Calculated properties

At the DFT-HSE06 level, orthorhombic ordered CdS0.5Se0.5 (Pmm2, no. 25) shows a calculated largest Eg near the Fermi energy of 1.697 eV and a calculated energy gap between occupied and unoccupied states of 1.697 eV. According to SCAN+rVV10, the point defect Se_Cl in trigonal Y2H2ClI3 (P3m1, no. 156) (1 out of 4) has a calculated largest Eg near the Fermi energy of 2.990 eV and a calculated energy gap between occupied and unoccupied states of 0.000 eV.